Simulation summary

According to r²SCAN+D3(BJ), orthorhombic RbAgH2I4 (I222) (remark: without LO-TO splitting) has a top zone-centre optical mode of 721 1/cm.